r2SCAN meta-GGA run on AgPt2B [P2_1/m], zinc-for-silver substitution, 1 in 8 finished: energy of substitution = -0.51 eV